Crystal	Space group	System	Method	Remark	Substitutional energy [eV]
Mg2Ra3Sb4	C2/m	Sn_Sb (3-fold site), 1 of 16 replaced	HSE06	-	1.88
delta-NW	-	Zn_W, 1 of 18 replaced	PBEsol	-	-0.50
ordered In0.5Al0.5N	Cm	Zn_Al (site 2 of 3), 1 of 8 replaced	AM05	doubtful: it includes the strain energy of another functional's geometry	3.97
NbRh	Pmma	In_Rh (site 1 of 2), 1 of 12 replaced	r2SCAN+rVV10	-	1.11